Simulation summary

HSE06+D3(BJ) gives a Se vacancy near the interface of amorphous Al2O3 on monolayer WSe2 (1.6 Å into the 2D WSe2 monolayer from interface 1, 3 W nearest neighbours) (remark: one site in one model) a net spin moment, q = 0 of 0.00 μ_B and a shortest W–W internuclear distance across the vacancy with defect charge q = 0 of 3.08 Å.
HSE06 on r2SCAN geometries gives a Ga atom (bonded to 4 O; 3.59 Å from the defect) at an O vacancy (charge +2; the missing O was bonded to 2 In, 1 Ga and 1 Zn; nearest metals In at 2.3 Å, In at 2.3 Å, Ga at 2.3 Å, Zn at 2.4 Å and Ga at 3.6 Å) in amorphous In-Ga-Zn-O (In:Ga:Zn = 3:2:1) (remark: such values missed their lab check; a learned potential made the glass; includes a lasting rearrangement of the glass; the sign means little, as η is near 1) a ⁷¹Ga QCC (C_Q) of -16.9 MHz.
rev-vdW-DF2 predicts that H atom transfer from adsorbed CH3OH to the Al-terminated Ni2Al3(10-11) surface, leaving CH3O* (remark: not checked against measurements) has a reaction energy at infinite separation of the adsorbed species of -1.48 eV.
r2SCAN with HSE06 band edges gives interstitial Si in GaAl3P4 (space group P-43m) (an ordered alloy) (remark: a lower state may be missing; the guest may have taken a host atom's site; an unsure finite-size correction) an E(4+/2+) - E_VBM of 0.66 eV and an E_CBM - E(4+/2+) of 1.65 eV.
DD-PBE0 on HSE06 geometries gives the (Fe_Ga–N_i) defect complex in wurtzite gallium nitride (space group #186) (Q = +2, S = 2, ~C1) (remark: may be spin-contaminated) a combined contribution of all iron atoms to the net spin magnetisation of 3.68 electrons, a combined contribution of all gallium atoms to the net spin magnetisation of 0.07 electrons and a combined contribution of all nitrogen atoms to the net spin magnetisation of 0.25 electrons.
DFT-PBEsol gives the band of the O-H stretch of weakly hydrogen-bonded OH bonded to Si (the higher in wavenumber of 2 such; 4 modes per cell) on (101) surface of α-cristobalite SiO2 with 4.9 Q³ silanols/nm² (lateral cell size 1.6 nm²) (remark: such values missed their lab check in r2SCAN+rVV10) an intensity-weighted mean harmonic frequency of 3592 cm-1.
TASK on r2SCAN geometries predicts that Cl-substituted cubic ZnS (F-43m) ([Cl] = 8.0×10²⁰ cm⁻³, 3.12% of S sites) (neutral dopants in a periodic supercell, undoped r2SCAN lattice parameters, without SOC) (remark: not checked against measurements; the sampled k-points may miss some valleys) has an EF − EC (undoped host with the same number of electrons in jellium) of 0.868 eV.
r2SCAN + one-dimensional multiphonon theory with HSE06 coupling predicts that the (Si_Hf–v_O) defect complex in ordered Hf0.5Zr0.5O2 (space group #7) (O site, 2 Hf + 1 Zr neighbours at a mean 2.11 Å, net moment 0 μB at charge +2 and 1 μB at charge +1) (remark: one charge is never the lowest (negative U); from an extrapolated curve; near or past the s-wave limit, so it only shows fast capture; such values missed their lab check badly, and real capture can be far faster) has a direct multiphonon electron capture cross-section at 300 K, charge state +2 of 5.3e-13 cm².
rev-vdW-DF2 on r2SCAN+rVV10 geometries gives the reaction Si-N + CH3OH → Si-OCH3 + H-N of one molecule with one Si-N bond in Si2N2O (amorphous) (a single 1.75 Å bond taken as typical, Si under attack has 1 Si–O and 3 Si–N bonds, leaving N bridges 3 Si with angles of 87° and 134° to the attacked bond) (remark: the same calculation in r2SCAN+rVV10 missed its lab check on reaction energies; a learned potential made the glass; other bonds change too; the attacked bond doesn't fully break) a reaction energy ΔE referenced to the isolated molecule and the bare glass, negative if favorable of 1.78 eV.
DFT-PBEsol predicts that a random distribution of Cl on the Si sublattice of nickel disilicide (NiSi2) (space group #225) (2.9 defects per 100 lattice sites, i.e. 4% of the Si sublattice) (remark: many defects may have changed form on relaxing) has an atomic RMSD from ideal lattice sites of 0.19 Å and a largest eigenvalue of the strain tensor relative to the volume-matched perfect crystal, in any cell, accurate to within 2 points of 0.8 %.
HSE06 on r2SCAN geometries gives an H atom (neighbours Zn at 1.66 Å (which has 3 O), Ga at 1.71 Å (3 O); nearest O at 2.44 and 2.48 Å) at an O vacancy with one H 2.4 Å away (charge -1; as H on metal; the missing O was bonded to 3 In and 1 Ga; the metals nearest to the vacant site are Ga at 1.4 Å, In at 1.9 Å, In at 2.1 Å, In at 2.5 Å and Ga at 3.4 Å) in a-InGaZnO4 (remark: such values missed their lab check, which had only other elements; a learned potential made the glass; it may ionize in a larger cell; metals trap two of the electrons, and in HSE06 such forms are almost never as stable as charge +1) a ²H C_Q of 0.091 MHz and a η (EFG) of 0.06.
DFT (r2SCAN) gives the (Sn_In–Zn_In) defect complex in bixbyite indium(III) oxide (charge 0, on the In site with 6 O at 2.13 to 2.23 Å and the In site with 6 O at 2.18 Å, atom: Zn with 6 O at 2.05 to 2.41 Å, part of the defect) a ground-state Bader charge of Zn of 1.36 e.